DFT results

p(2×2)-reconstructed clean Si(100) with buckled dimers, one impact of a neutral 5 eV H atom, incidence ⊥ surface, top-layer Si 1.79 Å off the incident axis, another Si 0.84 Å off it at depth 1.4 Å, slab T = 0 K, depth from the top host atom (+ below, − above) by r2SCAN molecular dynamics (remark: the total energy wasn't well conserved; one trajectory, not a mean) → slab kinetic energy at 104.1 fs 1.13 eV, slab kinetic energy at 146.2 fs 0.95 eV